DFT results

[r²SCAN-D4//ωB97X-D3(BJ)] the gas-phase ion-pair formation e⁻ + SiMe3(NiPr2) → SiMe2(NiPr2)⁺ + CH3⁻ + e⁻ (remark: not checked against measurements): thermodynamic energy threshold E_thr at 0 K = 8.93 eV